At the r2SCAN+U+rVV10 level, Cr2VO3(OH)3 [Cm] shows a magnetic moment of 0.00 μB per atom.
According to r2SCAN, CaBeSi [P-6m2] has a magnetic moment of 0.00 μB per atom.
At the r2SCAN level, Ir2NiSi (iridium nickel silicide) [Pnma] shows a density of 15.06 g/cm³, a cohesive energy of 6.30 eV/atom and a states at Fermi level of 0.274 per eV per atom.
According to an optimally tuned hybrid with spin-orbit coupling, NaLi2GaP2 (sodium lithium gallium phosphide) [P-4m2] has a calculated band gap of 1.78 eV.
At the r2SCAN+rVV10 level, Ta3Sb2O10F [P1] shows a density of 6.78 g/cm³ and a cohesive energy of 6.32 eV/atom.
According to PBE, Hf2MnCo3 [R-3m] has a magnetic moment of 0.57 μB per atom.
According to PBE, Os2Ta8V2O7 (osmium tantalum vanadium oxide) [Cmmm] has a magnetic moment of 0.00 μB per atom.
According to PBEsol, LiCrPb6S2 [Cm] has a calculated band gap of 0.00 eV.
At the r2SCAN+rVV10 level, CsRbAu2I6 (cesium rubidium gold iodide) [I-4m2] shows a magnetic moment of 0.00 μB per atom.
According to r2SCAN, Ti3Ta2N6 (titanium tantalum nitride) [I-4m2] has a magnetic moment of 0.00 μB per atom.
At the HSE06 level, KAlTiO4 (potassium aluminum titanium oxide) [P63] shows a calculated band gap of 6.02 eV.
At the r2SCAN level, intermetallic CeCoGa [Pnma] shows a spin polarisation of a current along its best direction of 0.0 %, a largest altermagnetic splitting of 0.00 eV and a mean altermagnetic splitting of 0.000 eV.
According to r2SCAN+U+rVV10, Mn4AsCl5 [P-1] has a volume of 23.4 Å³ per atom.
According to vdW-DF3-opt2, CsEr2Cl7 (cesium erbium chloride) [C2] has a formation energy of -2.45 eV per atom.
At the r2SCAN level, CeHfF7 (cerium hafnium fluoride) [P21] shows a volume of 17.0 Å³ per atom.
At the HSE06 level, Rb2CdO2 (rubidium cadmium oxide) [Ibam] shows a calculated band gap of 2.67 eV.